We ran DFT (PBEsol) on Bi_Cd (next to 1 Se and 3 Te) in Cd₂SeTe (space group #160) (1 in 14) and found that its a is 4.462 Å, its lattice parameter c is 22.18 Å, its doped-site bond distance d_avg, averaged over the 4 nearest neighbours is 2.972 Å and its volume change per atom is 2.307 %.